Simulation summary

formula; case; functional; remark; (+1/−1) transition level below the conduction band [eV]
amorphous InGaZnO4 with one O atom replaced by F; at an O site originally bonded to Ga at 1.93 Å, Zn at 1.95 Å, Ga at 1.97 Å; HSE06 (relaxed in HSE06); "a learned potential made the glass; not checked against measurements; one site in one model; includes a lasting rearrangement of the glass"; -0.97